Computed values

1. SiO<sub>2</sub>(101) (α-cristobalite, 4.9 single silanols/nm²), band of the O-H stretch of OH bonded to Ga (2 modes per cell) at the reacting site before the step Ga-O-H* + HfCl4 → Ga-O-HfCl3* + HCl (earlier: GaMe3 binds at O-H and loses Me as CH4, then H2O replaces the grafted group's Me with OH, releasing CH4 (twice)), supercell cross-section 1.6 nm²: DFT-PBEsol (remark: not checked against measurements; another conformer than in r2SCAN+rVV10; rough, from few k-points) IR intensity per cell summed over both in-plane directions 88 km/mol